At the PBEsol level, NaLiTe (F4̄3m) shows a lowest ω_opt(Γ) (< 0 if imaginary) of 172.1 cm⁻¹, a mean electronic dielectric constant ε_∞ of 4.638, a static refractive index n(0) averaged over directions of 2.154 and a linear birefringence (e-ray index minus o-ray index) of 0.000.
At the MACE-MPA-0 (machine-learned potential) level, NbIr (Cmmm) shows a lowest ω_opt(Γ) (< 0 if imaginary) of -47.70 cm⁻¹.
At the r2SCAN level, NbTiMo₄ (Cmm2) shows a lowest ω_opt(Γ) (< 0 if imaginary) of 69.22 cm⁻¹.
According to PBEsol, NaRhF₆ (R3̄) has a lowest ω_opt(Γ) (< 0 if imaginary) of 60.58 cm⁻¹.
At the GFN1-xTB (tight binding) level, Ti5NbN6 (P-3m1) shows a lowest ω_opt(Γ) (< 0 if imaginary) of 68.17 cm⁻¹.
At the r2SCAN level, Fe2Si (P-3m1) (remark: doubtful) shows a lowest ω_opt(Γ) (< 0 if imaginary) of 223.4 cm⁻¹.
According to MACE-MPA-0 (machine-learned potential), YZr₂B₆ (P6/mmm) has a lowest ω_opt(Γ) (< 0 if imaginary) of 209.2 cm⁻¹.
According to HSE06, WTi₄ (C2/m) has a lowest ω_opt(Γ) (< 0 if imaginary) of 108.5 cm⁻¹.
At the HSE06 level, hexagonal NbB₂ (shear strain of +1.2% between the [112̄0] and [0001] directions) shows a lowest ω_opt(Γ) (< 0 if imaginary) of 428.3 cm⁻¹.
According to PBEsol, CdZn₂STe₂ (I4̄m2) (+1.5% uniaxial deformation along [001]) has a lowest ω_opt(Γ) (< 0 if imaginary) of 37.43 cm⁻¹.
At the r2SCAN level, VF₃ (Pm3̄m) shows a lowest ω_opt(Γ) (< 0 if imaginary) of 200.4 cm⁻¹.
At the HSE12s level, W₂IrCo (I4/mmm) shows a lowest ω_opt(Γ) (< 0 if imaginary) of 133.9 cm⁻¹.
According to rVV10, ordered GaTe₀.₇₅Se₀.₂₅ (Pm) (shear strain of +4.5% between the [100] and [010] directions) has a lowest ω_opt(Γ) (< 0 if imaginary) of 44.64 cm⁻¹.
According to rev-vdW-DF2, CdI2-type TiTe₂ has a lowest ω_opt(Γ) (< 0 if imaginary) of 99.17 cm⁻¹.
According to r2SCAN, La₃Bi₂Se (Immm) has a lowest ω_opt(Γ) (< 0 if imaginary) of 53.21 cm⁻¹.
According to PET-OMAD-S (machine-learned potential), CuIn2PSe2 (I-4m2) (at 8 GPa) has a lowest ω_opt(Γ) (< 0 if imaginary) of 28.98 cm⁻¹.